DFT results

Formula	Space group	System	Method	Remark	Result
Ni4N	Pm-3m	-1% biaxial strain in the (110) plane	r2SCAN	-	net magnetization 0.37 Bohr magnetons per atom
PbSi3CGe3	Cm	-	PBEsol	-	formation energy from the elements 0.26 eV atom⁻¹
BaHfFe2Si2	P4mm	-	PBE	without LO-TO splitting	ω_max(Γ) 398 cm⁻¹
Rb3BiSbCl9	P3m1, trigonal	using the Cs3BiSbCl9 cell parameters	HSE06@PBE	-	theoretical bandgap 3.54 eV
Cd5SSe2Te2	R3m	+0.5% uniaxial strain along [0001]	PBE	-	cell length a 4.459 Å; unit-cell edge length c 55.02 Å; D_calc 5.297 g/cc; nearest-neighbor distance averaged over all atoms 2.690 Å; shortest bond length from Se to its first coordination sphere 2.680 Å; longest Se bond length in the first coordination shell 2.715 Å
PbSi5Ge6	P3m1, trigonal	under uniaxial strain of +2% in the [0001] direction	PBE	-	average lateral strain -0.423 %
ordered In0.75Ga0.25Se0.75S0.25	-	sheet, +1.2% in-plane biaxial strain	LDA	-	electron effective mass 0.17 m₀
PbCdS2	I4/mcm	-	r2SCAN	-	cell length a 7.279 Å; unit-cell edge length c 6.870 Å; D_calc 7.002 g/cc; nearest-neighbor distance averaged over all atoms 2.729 Å; shortest bond length from S to its first coordination sphere 2.585 Å; longest S bond length in the first coordination shell 2.585 Å
Ti4NbN5	I4/mmm, tetragonal	-	MACE-MPA-0 (machine-learned potential)	without LO-TO splitting	ω_max(Γ) 536 cm⁻¹
TiIrO4	Cmmm	+1% uniaxial strain along [001]	LDA	-	density of electronic states g(E) within roughly 0.2 eV on either side of the Fermi level 0.366 states/eV per atom
Na4Br3Cl	Pm-3m	-	PET-MAD-S 1.6 (machine-learned potential)	without LO-TO splitting	ω_max(Γ) 174 cm⁻¹
B6N5P	P-62m	at 3 GPa	rev-vdW-DF2	-	cell length a 4.556 Å; unit-cell edge length c 6.227 Å; D_calc 2.461 g/cc; nearest-neighbor distance averaged over all atoms 1.493 Å; shortest bond length from N to its first coordination sphere 1.419 Å; longest N bond length in the first coordination shell 1.521 Å